Simulation summary

According to r²SCAN, orthorhombic SrTi$_2$O$_5$ [Pmmn] has an elastic shear modulus of 46 GPa and a Young's modulus E of 111 GPa.

At the HSE06 level, orthorhombic Rb$_2$Se$_3$ [Cmc2$_1$] shows a computed minimum direct band gap of 1.67 eV.

At the r2SCAN+U level, monoclinic Li$_4$Ni$_2$Si$_3$O$_{10}$ [C2/c] shows a ΔE$_f$ of -2.48 eV atom⁻¹.

According to r²SCAN, the (001) surface of Ba2ErO3Br [P4/nmm] has a surface formation energy of 0.11 J/m^2.